Calculated properties

- Fe$_{2}$RaS$_{4}$ [I4/m]: r2SCAN quadrupole coupling size (S) 8.23 MHz, highest NQR line (S) 4.14 MHz
- Ga$_{2}$Au$_{3}$Cu$_{2}$ [C2/m]: r2SCAN quadrupole coupling size (Ga) 30.8 MHz, highest NQR line (Ga) 15.4 MHz
- Mn2VSbO6 [P21/c]: r2SCAN+U quadrupole coupling size (V) 7.50 MHz, highest NQR line (V) 1.54 MHz, field gradient Vzz (Sb) -1.74 ×10²¹ V/m², field gradient's asymmetry (Sb) 0.84, quadrupole coupling size (Sb) 22.8 MHz, highest NQR line (Sb) 6.20 MHz
- SrCrTeO6 [P-31c]: r2SCAN quadrupole coupling size (Cr) 29.4 MHz, highest NQR line (Cr) 14.7 MHz, field gradient Vzz (Te) 10.9 ×10²¹ V/m², field gradient's asymmetry (Te) 0.12, field gradient Vzz (O) 9.73 ×10²¹ V/m², field gradient's asymmetry (O) 0.66
- PaCuGe [P-6m2]: r2SCAN quadrupole coupling size (Ge) 8.04 MHz, highest NQR line (Ge) 1.34 MHz
- CuLaO$_{3}$ [P2$_{1}$/c]: r2SCAN quadrupole coupling size (Cu) 79.0 MHz, highest NQR line (Cu) 39.5 MHz
- CaPdGa6 [P4/mmm]: r2SCAN quadrupole coupling size (Pd) 27.4 MHz, highest NQR line (Pd) 8.23 MHz
- C$_{10}$H$_{9}$CuN$_{3}$O$_{6}$PV [P$\bar{1}$]: r2SCAN+rVV10 quadrupole coupling size (V) 5.82 MHz, highest NQR line (V) 1.19 MHz, field gradient Vzz (P) -5.30 ×10²¹ V/m², field gradient's asymmetry (P) 0.70
- CuRhNiSr [R3m]: r2SCAN quadrupole coupling size (Cu) 29.7 MHz, highest NQR line (Cu) 14.8 MHz
- Pt$_{2}$NiMg [P4/mmm]: r2SCAN quadrupole coupling size (Ni) 23.6 MHz, highest NQR line (Ni) 11.8 MHz
- LaCeCu2Ge2 [P-3m1]: r2SCAN quadrupole coupling size (Cu) 45.3 MHz, highest NQR line (Cu) 22.7 MHz, field gradient Vzz (Ge) -2.37 ×10²¹ V/m², field gradient's asymmetry (Ge) 0.00, quadrupole coupling size (Ge) 11.2 MHz, highest NQR line (Ge) 1.87 MHz
- K2C4O2S2·2H2O [P21/c]: r2SCAN+rVV10 quadrupole coupling size (S) 27.4 MHz, highest NQR line (S) 15.2 MHz
- Pt$_{2}$Sr$_{2}$Ge [C2/c]: r2SCAN quadrupole coupling size (Ge) 9.31 MHz, highest NQR line (Ge) 1.52 MHz
- LaRhPdIn2 [P4/nmm]: r2SCAN quadrupole coupling size (Pd) 17.8 MHz, highest NQR line (Pd) 5.34 MHz, field gradient Vzz (Rh) 3.66 ×10²¹ V/m², field gradient's asymmetry (Rh) 0.00
- ZrInLiSe$_{3}$ [Cmcm]: r2SCAN quadrupole coupling size (In) 70.5 MHz, highest NQR line (In) 11.6 MHz, field gradient Vzz (Zr) 6.87 ×10²¹ V/m², field gradient's asymmetry (Zr) 0.18, quadrupole coupling size (Zr) 29.2 MHz, highest NQR line (Zr) 8.72 MHz
- Cu2NiS3 [Imm2]: r2SCAN quadrupole coupling size (Ni) 4.58 MHz, highest NQR line (Ni) 2.33 MHz